Computed values

Zr (P6_3/mmc), C trapped at a vacancy, C next to 6 Zr, including the vacancy's formation, C taken from diamond by r2SCAN+rVV10 on rescaled r2SCAN geometries (remark: not checked against measurements; a site further from the vacancy may bind it more) → solution energy without ZPE correction 0.50 eV